Ba3Al2Ge2 (space group Immm), r2SCAN structure, axes a < b < c
functional: r²SCAN with spin–orbit coupling
ballistic conductance per unit area across the (111) plane: 0.220 ×10¹⁵ S/m²

potarite (PdHg) (space group P4/mmm), r2SCAN structure
functional: r²SCAN
ballistic conductance per unit area across the (001) plane: 0.751 ×10¹⁵ S/m²
ballistic conductance per unit area across the (100) plane: 0.592 ×10¹⁵ S/m²
ballistic conductance per unit area across the (110) plane: 0.493 ×10¹⁵ S/m²
ballistic conductance per unit area across the (101) plane: 0.590 ×10¹⁵ S/m²
ballistic conductance per unit area across the (111) plane: 0.577 ×10¹⁵ S/m²

RbAu4In2 (space group I4/mcm), r2SCAN structure
functional: LAK
ballistic conductance per unit area across the (001) plane: 0.541 ×10¹⁵ S/m²
ballistic conductance per unit area across the (100) plane: 0.306 ×10¹⁵ S/m²
ballistic conductance per unit area across the (110) plane: 0.295 ×10¹⁵ S/m²
ballistic conductance per unit area across the (101) plane: 0.446 ×10¹⁵ S/m²
ballistic conductance per unit area across the (111) plane: 0.410 ×10¹⁵ S/m²

LaRhAs (space group I41md), r2SCAN lattice parameters and atomic positions
functional: r²SCAN
ballistic conductance per unit area across the (001) plane: 0.252 ×10¹⁵ S/m²
ballistic conductance per unit area across the (100) plane: 0.334 ×10¹⁵ S/m²
ballistic conductance per unit area across the (110) plane: 0.395 ×10¹⁵ S/m²
ballistic conductance per unit area across the (101) plane: 0.339 ×10¹⁵ S/m²
ballistic conductance per unit area across the (111) plane: 0.393 ×10¹⁵ S/m²

Pt2Mo-type VNi2 (space group Immm)
functional: PBEsol
remark: not checked against measurements
ballistic conductance per unit area across the (111) plane: 1.35 ×10¹⁵ S/m²
average Sharvin conductance per unit area over all plane orientations: 1.12 ×10¹⁵ S/m²

K3Au5Tl (space group Imma), r2SCAN-optimized geometry with lattice parameters a < c < b
functional: PBEsol
ballistic conductance per unit area across the (111) plane: 0.206 ×10¹⁵ S/m²

Li2Si (space group R-3m), r2SCAN lattice parameters and atomic positions
functional: r²SCAN
ballistic conductance per unit area across the (0001) plane: 0.190 ×10¹⁵ S/m²
ballistic conductance per unit area across the (10-10) plane: 0.389 ×10¹⁵ S/m²
ballistic conductance per unit area across the (11-20) plane: 0.383 ×10¹⁵ S/m²
ballistic conductance per unit area across the (10-11) plane: 0.383 ×10¹⁵ S/m²

La6Pd13Zn4 (space group Im-3m), r2SCAN lattice parameters and atomic positions
functional: PBEsol
ballistic conductance per unit area across the (001) plane: 0.258 ×10¹⁵ S/m²
ballistic conductance per unit area across the (110) plane: 0.264 ×10¹⁵ S/m²
ballistic conductance per unit area across the (111) plane: 0.266 ×10¹⁵ S/m²

KAu3Sn3 (space group Pmmn), r2SCAN structure, axes a < b < c
functional: PBEsol
ballistic conductance per unit area across the (111) plane: 0.375 ×10¹⁵ S/m²

Ag5Pb2O6 (space group P-31m), r2SCAN structure
functional: HSE06
ballistic conductance per unit area across the (0001) plane: 0.121 ×10¹⁵ S/m²
ballistic conductance per unit area across the (10-10) plane: 0.170 ×10¹⁵ S/m²
ballistic conductance per unit area across the (11-20) plane: 0.170 ×10¹⁵ S/m²
ballistic conductance per unit area across the (10-11) plane: 0.145 ×10¹⁵ S/m²

Sc5Rh2In4 (space group Pbam), crystal structure from r2SCAN, cell edges c, a, b in order of increasing length
functional: HSE06
ballistic conductance per unit area across the (001) plane: 0.422 ×10¹⁵ S/m²
ballistic conductance per unit area across the (100) plane: 0.244 ×10¹⁵ S/m²
ballistic conductance per unit area across the (010) plane: 0.245 ×10¹⁵ S/m²
ballistic conductance per unit area across the (110) plane: 0.247 ×10¹⁵ S/m²
ballistic conductance per unit area across the (101) plane: 0.421 ×10¹⁵ S/m²
ballistic conductance per unit area across the (011) plane: 0.423 ×10¹⁵ S/m²

Pd3S (space group Cmcm), r2SCAN structure, axes b < c < a
functional: PBEsol
ballistic conductance per unit area across the (111) plane: 0.261 ×10¹⁵ S/m²